Calculated properties

Crystal; Space group; System; Method; Remark; Result
rhombohedral Ba4La3YTe8; R-3m, no. 166; calcium substituting for barium (Ca_Ba) (site 1 of 2), 1 in 8; PET-OMat-S (machine-learned potential); -; substitution energy 0.75 eV
hexagonal TiAg2; P6/mmm, no. 191; (10-11) surface, 4.5 Å film; HISS; doubtful: it includes the strain energy of another functional's geometry; surface energy 1.10 J/m²
monoclinic Cd2Zn3S2Se3; Cm, no. 8; neutral antisite sulfur on the selenium sublattice (S_Se) (next to 4 Zn), 30-atom cell, from the pure elements; r²SCAN+D3(BJ)-ATM; -; formation energy -0.29 eV
triclinic LiMnAsO5; P-1, no. 2; neutral lithium vacancy defect (Vac_Li), 32-atom cell; HSE; doubtful; "calculated widest gap near the Fermi level 2.032 eV; calculated gap between filled and empty levels 2.032 eV; largest spin moment on one atom 2.842 μB"
tetragonal Ni2B; I4/mcm, no. 140; scandium substituting for nickel (Sc_Ni), 1 in 16; HSE; doubtful: it includes the strain energy of another functional's geometry; substitution energy -0.80 eV
trigonal Na2ZrF6; P-31m, no. 162; neutral zirconium interstitial (Zr_i), 27-atom cell, from the pure elements; HSE; doubtful: it includes the strain energy of another functional's geometry; formation energy 4.33 eV
orthorhombic RuIrCu2Al8; C222, no. 21; neutral antisite copper on the aluminum sublattice (Cu_Al) (next to 11 Al, 2 Cu and 2 Ru), 36-atom cell, from the pure elements; HSE; doubtful: it includes the strain energy of another functional's geometry; formation energy 0.98 eV
RhNiSi2; P4mm; -; r²SCAN; -; density of states within about 0.4 eV of the Fermi level 0.360 states/eV per atom
triclinic Sr3In7Ga4; P-1, no. 2; mercury substituting for indium (Hg_In) (5-fold site), 1 in 14; HISS; -; density of states within about 0.4 eV of the Fermi level 0.305 states/eV per atom
cubic Ca6InO8; Fm-3m, no. 225; neutral antisite indium on the calcium sublattice (In_Ca), 30-atom cell; MS-B86bl; -; density of states within about 0.4 eV of the Fermi level 0.394 states/eV per atom
hexagonal YCu2Al3; P6/mmm, no. 191; hafnium substituting for yttrium (Hf_Y), 1 in 6; PET-OMAD-S (machine-learned potential); -; substitution energy 1.19 eV
monoclinic ordered PtS0.5Se1.5; P2_1/m, no. 11; two-dimensional crystal, 1 layer; rVV10; -; ionization potential 5.93 eV
Rb2LiIrH6; P-3m1; -; PET-OMat-S+D3(BJ) (machine-learned potential); -; "elastic constant C11 36.85 GPa; elastic constant C12 9.95 GPa; elastic constant C13 -8.29 GPa; elastic constant C33 50.66 GPa; elastic constant C44 -0.53 GPa"
tetragonal Hf2MnB2; P4/mbm, no. 127; -; GGA-PBEsol; -; "density of states within about 0.2 eV of the Fermi level 0.349 states/eV per atom; shear modulus (Hill average) 163.9 GPa; Young's modulus (Hill average) 394.8 GPa; elastic constant C11 394.3 GPa; elastic constant C12 141.7 GPa; elastic constant C13 129.5 GPa"
rhombohedral ordered ZnS0.5Te0.5; R3m, no. 160; antimony substituting for sulfur (Sb_S) (site 1 of 2), 1 in 8; HSE; doubtful; "net spin moment of the cell 0.000 μB; largest spin moment on one atom 0.000 μB"
trigonal WMoS2SeTe; P3m1, no. 156; neutral tellurium vacancy defect (Vac_Te) (site 2 of 2), 36-atom cell, from the pure elements; PET-OMAD-S (machine-learned potential); doubtful: it includes the strain energy of another functional's geometry; formation energy 1.83 eV